Computed values

According to r2SCAN+rVV10, a single Ta adatom on 1.5% biaxially tensile-strained Al(111) has a distance to the nearest Al atom (at the easiest hop's saddle) of 2.47 Å, a height above the clean surface's outermost atom (at the easiest hop's saddle) of 1.70 Å and a magnitude of its Hirshfeld spin moment (at the easiest hop's saddle) of 1.20 μB.